Simulation summary

Compound & System & Method & Remark & Nuclear quadrupole interaction constant C_Q(¹¹⁵In) [MHz] \\
\hline
amorphous ternary oxide containing indium and zinc in a mole ratio of 5 to 1 & In atom (bonded to 5 O at 2.07 to 2.49 Å), melt-quench model no. 6, without defects & LAK on r2SCAN geometries & such values missed their lab check, which had only other elements; a learned potential made the glass & 200 \\
amorphous ternary oxide containing indium and gallium in a mole ratio of 2 to 1 & In atom (bonded to 6 O at 2.12 to 2.32 Å), melt-quench model no. 3, without defects & LAK on r2SCAN geometries & such values missed their lab check, which had only other elements; a learned potential made the glass & -226 \\
amorphous In-Ga-Zn oxide (In:Ga:Zn = 3:1:1) & In atom (bonded to 5 O; 3.35 Å from the defect) at interstitial H (charge -1; as H on metal; nearest metals In at 1.9 Å, In at 2.0 Å, Zn at 2.7 Å, Ga at 2.9 Å and In at 3.4 Å) & HSE06 on r2SCAN geometries & such values missed their lab check, which had only other elements; a learned potential made the glass; usually not the lowest form at this charge & 165 \\
amorphous indium gallium zinc oxide with an atomic ratio of In:Ga:Zn = 3:2:1 & In atom (bonded to 6 O; 3.59 Å from the defect) at an O vacancy (charge 0; the missing O was bonded to 1 In, 2 Ga and 1 Zn; nearest metals Ga at 1.8 Å, In at 1.8 Å, Zn at 2.5 Å, Ga at 2.5 Å and Ga at 3.5 Å) & HSE06 on r2SCAN geometries & such values missed their lab check, which had only other elements; a learned potential made the glass & 145 \\
amorphous In-Zn oxide (In:Zn = 2:1) & In atom (bonded to 6 O at 2.07 to 2.46 Å), defect-free, quenched sample 7 & LAK on r2SCAN geometries & such values missed their lab check, which had only other elements; a learned potential made the glass; the sign means little, as η is near 1 & -296 \\
amorphous indium gallium zinc oxide with an atomic ratio of In:Ga:Zn = 2:3:1 & In atom (bonded to 5 O at 2.07 to 2.17 Å), melt-quench model no. 6, without defects & r2SCAN with semicore states & such values missed their lab check, which had only other elements; a learned potential made the glass & 299 \\
amorphous indium gallium zinc oxide with an atomic ratio of In:Ga:Zn = 2:1:2 & In atom (bonded to 6 O at 2.06 to 2.56 Å), melt-quench model no. 7, without defects & r2SCAN with semicore states & such values missed their lab check, which had only other elements; a learned potential made the glass & 252 \\
amorphous-phase In$_2$O$_3$ & In atom (bonded to 6 O; 2.84 Å from the defect) at two interstitial H from a split H2 (charge 0; as one H on metal and a hydroxyl; the metals nearest to either H are In at 1.7 Å, In at 2.7 Å, In at 2.8 Å, In at 2.9 Å and In at 3.2 Å) & HSE06 on r2SCAN geometries & such values missed their lab check, which had only other elements; a learned potential made the glass; includes a lasting rearrangement of the glass & -298 \\